Simulation summary

compound, system, theory, remark, result
aqueous SiH3-Cl + H2O reaction (Si–Cl cleavage assisted by HF), "3 additional explicit H₂O, etchant at 1 mol L⁻¹, associative reaction path", PBE0-D3(BJ)/SMD//B3LYP-D4, "this method missed its lab check; no saddle was found, so a constrained structure stands in for it", "first transition-state free energy referenced to the reactants at infinite separation (silicon–oxygen bond formation, 25 °C) 27.3 kJ mol⁻¹"
neutral Ge–O bond hydrolysis in Ge(OH)3–OGe(OH)3 (GeO2 cluster model) in water, "associative pathway in pure water, 3 extra explicit H2O", ωB97M-V/C-PCM//B3LYP-D4, "this method missed its lab check; in ωB97M-V/SMD it lies below a neighboring minimum, so is no barrier from that side", "first transition-state free energy referenced to the reactants at infinite separation (germanium–oxygen bond formation, 25 °C) 29.9 kJ mol⁻¹; G(TS2) − G(separated reactants) for H transfer at 25 °C 42.1 kJ mol⁻¹; TS3 free energy referenced to the free reactants (H transfer, 25 °C) 43.5 kJ mol⁻¹"
the aqueous cleavage of the Ge-O bond of GeH2(GeH3)-OH (a cluster model of germanium) by H2O2 (keeping its O-O bond), "3 further explicit waters, etchant at 1 mol/L, associative path", ωB97M-V/C-PCM//B3LYP-D4, "this method missed its lab check; in ωB97M-V/SMD it lies below a neighboring minimum, so is no barrier from that side", free energy of TS1 with respect to the isolated reactants at 25 °C (Ge–O formation with 2 H transfers) 99.9 kJ mol⁻¹; free energy at 25 °C of the transition state TS2 for Ge–O cleavage with 2-fold H transfer relative to the reactants at infinite separation 103.2 kJ mol⁻¹
"Ge–H cleavage of GeH2(GeH3)-H by OH⁻ (germanium cluster model, aqueous)", "explicit solvation by 3 extra waters, 1 molar etchant, direct channel, not via an adduct", LC-ωPBE-D3(BJ)/SMD//B3LYP-D4, "this method missed its lab check; no saddle was found, so a constrained structure stands in for it", "Gibbs energy of the first transition state relative to the separated reactants (Ge-O forms, Ge-H breaks and H transfer, 25 °C) 132.3 kJ/mol"
aqueous cleavage of the P-O bond of [PH(O)2-OCH2CH3]⁻ by OH⁻, "3 additional explicit H₂O, etchant at 1 mol L⁻¹, associative reaction path", ωB97M-V/C-PCM//B3LYP-D4, "this method missed its lab check; in ωB97M-V/SMD it lies below a neighboring minimum, so is no barrier from that side; continuum solvation is poor at so high a charge", "first transition-state free energy referenced to the reactants at infinite separation (phosphorus–oxygen bond formation, 25 °C) 129.1 kJ mol⁻¹; ΔG‡ of the second TS (P–O scission with H transfer, 25 °C) measured from the separated reactants 125.4 kJ mol⁻¹"
the aqueous cleavage of the Si-H bond of SiH(SiH3)2-H (a cluster model of silicon) by water, "4 further explicit waters, in pure water, associative path", PBE0-D3(BJ)/SMD//B3LYP-D4, "this method missed its lab check; in ωB97M-V/SMD it lies below a neighboring minimum, so is no barrier from that side", free energy of TS1 with respect to the isolated reactants at 25 °C (Si–O formation with 2 H transfers) 107.9 kJ mol⁻¹
aqueous-phase oxidation of GaCl2(H2O)-SbH2 (a model cluster for GaSb) with Br2 at the Ga-Sb bond, "3 more waters included explicitly, 1 mol dm⁻³ etchant, oxidation proceeds stepwise", r2SCAN-D4/SMD//B3LYP-D4, "this method missed its lab check; no saddle was found, so a constrained structure stands in for it; in ωB97M-V/SMD it lies below a neighboring minimum, so is no barrier from that side; includes the metal's uptake of water; the metal may hold too few waters", "Gibbs energy of the first transition state relative to the separated reactants (Sb-Br forms and Br-Br breaks, 25 °C) 9.1 kJ/mol"
Ge–Ge scission by F⁻ in aqueous media (germanium modeled as the GeF3–GeH3 cluster), "3 additional explicit H₂O, etchant at 1 mol L⁻¹, associative reaction path", LC-ωPBE-D3(BJ)/SMD//B3LYP-D4, "this method missed its lab check; no saddle was found, so a constrained structure stands in for it; in ωB97M-V/SMD it lies below a neighboring minimum, so is no barrier from that side", "first transition-state free energy referenced to the reactants at infinite separation (germanium–fluorine bond formation, 25 °C) 37.6 kJ mol⁻¹"
"SiH2(SiH3)-Cl + H2O (aqueous Si-Cl cleavage assisted by HF, cluster model of halogen-etched Si)", "3 additional explicit H₂O, etchant at 1 mol L⁻¹, associative reaction path", LC-ωPBE-D3(BJ)/SMD//B3LYP-D4, "this method missed its lab check; no saddle was found, so a constrained structure stands in for it", "first transition-state free energy referenced to the reactants at infinite separation (silicon–oxygen bond formation, 25 °C) 35.3 kJ mol⁻¹"
the aqueous cleavage of the Si-Si bond of SiF-Si under the dimer of a nine-atom cage cut from Si(100) and capped with H (a cluster model of silicon) by water, "3 further explicit waters, in pure water, direct path with no adduct", ωB97M-V/C-PCM//B3LYP-D4, this method missed its lab check; a structure keeps a stray imaginary mode; the vibrations don't confirm a saddle, "Gibbs energy of the first transition state relative to the separated reactants (Si-O forms, Si-Si breaks and 2 H transfers, 25 °C) 109.5 kJ/mol"
oxidation of the Si–C bond in SiF3-CH3 (a cluster model of a low-k organosilicate dielectric) by aqueous H2SO5, "+3 explicit H2O, [preassociated etchant] = 1 M, stepwise oxidation", ωB97M-V/C-PCM//B3LYP-D4, "this method missed its lab check; in ωB97M-V/SMD it lies below a neighboring minimum, so is no barrier from that side", "Gibbs energy of activation for TS1 measured from the separated reactants (Si-O formation and H transfer, 25 °C) 86.0 kJ mol⁻¹"
aqueous-phase Si–Cl bond breaking by F⁻ attack on a Si(SiH3)3–Cl cluster representing silicon after halogen etching, "6 additional explicit H₂O, etchant at 1 mol L⁻¹, associative reaction path", LC-ωPBE-D3(BJ)/SMD//B3LYP-D4, "this method missed its lab check; no saddle was found, so a constrained structure stands in for it", "first transition-state free energy referenced to the reactants at infinite separation (silicon–fluorine bond formation, 25 °C) 26.0 kJ mol⁻¹; G(TS2) − G(separated reactants) for the Si–Cl bond-breaking step at 25 °C 34.8 kJ mol⁻¹"
the aqueous cleavage of the Si-H bond of Si(GeH3)F2-H (a cluster model of SiGe) by OH⁻, "3 further explicit waters, etchant at 1 mol/L, associative path", r2SCAN-D4/SMD//B3LYP-D4, "this method missed its lab check; no saddle was found, so a constrained structure stands in for it", "Gibbs energy of activation for TS1 measured from the separated reactants (Si-O formation and H transfer, 25 °C) 36.1 kJ mol⁻¹"
aqueous cleavage of the Ge-O bond of GeH(GeH3)2-OH (a cluster model of germanium) by F⁻, "3 additional explicit H₂O, etchant at 1 mol L⁻¹, associative reaction path", r2SCAN-D4/SMD//B3LYP-D4, "this method missed its lab check; no saddle was found, so a constrained structure stands in for it", "first transition-state free energy referenced to the reactants at infinite separation (germanium–fluorine bond formation, 25 °C) 63.0 kJ mol⁻¹; ΔG(TS3, Ge–O cleavage) vs. separated reactants at 25 °C 82.6 kJ mol⁻¹"
Si-Si oxidation in Si(SiH3)F2-SiH3 (Si cluster model) by aqueous H2O2 + HCl, "+3 explicit H2O, [preassociated etchant] = 1 M, stepwise oxidation", ωB97M-V/C-PCM//B3LYP-D4, "this method missed its lab check; in ωB97M-V/SMD it lies below a neighboring minimum, so is no barrier from that side", "Gibbs energy of activation for TS1 measured from the separated reactants (Si-O formation and H transfer, 25 °C) 60.0 kJ mol⁻¹"
aqueous-phase oxidation of Si(GeH3)2(OH)-GeH3 (a model cluster for SiGe) with H2O2 at the Si-Ge bond, "3 more waters included explicitly, 1 mol dm⁻³ etchant, oxidation proceeds stepwise", PBE0-D3(BJ)/SMD//B3LYP-D4, "this method missed its lab check; in ωB97M-V/SMD it lies below a neighboring minimum, so is no barrier from that side", "Gibbs energy of activation for TS1 measured from the separated reactants (Si-O formation and H transfer, 25 °C) 71.6 kJ mol⁻¹"